DFT results

Calculations on a single Ir adatom at a B-type step on Ir(111) with W in every other edge site with r2SCAN+rVV10 (remark: this method missed its lab check on metal adatoms; the added element's arrangement is assumed) yield an adsorption energy at the step's foot, from the free atom (negative if bound) of -6.973 eV. Calculations on a single Cu adatom at an A-type step on Cu(111) with 50% Sb in the edge row, at every other site with RPBE (remark: the same calculation in r2SCAN+rVV10 missed its lab check on metal adatoms; the adatom is metastable, as it's lower once it enters or rearranges the surface; the added element's arrangement is assumed) yield an adsorption energy at the step's foot, from the free atom (negative if bound) of -2.651 eV.